First-principles data

## LaYSb in P4/nmm
GAM results
calculated electronic band gap: 0.00 eV

## Co4S3OCl4 in P3m1, on the lattice of Ir4S3OCl4
DFT-HSE06 results
calculated direct band gap: 2.004 eV
largest on-site spin moment: 0.155 μB

## Sr2ZnAl6 in C2/m
optPBE-vdW results
density of states N(E) averaged over approximately E_F ± 0.2 eV: 0.378 states/eV per atom

## ZrC (zirconium carbide) in P6/mmm
DFT (LDA) results
ΔE_f: -0.18 eV per atom
measured: ZrC (B1, Fm-3m): formation enthalpy -196.6 kJ/mol (298 K)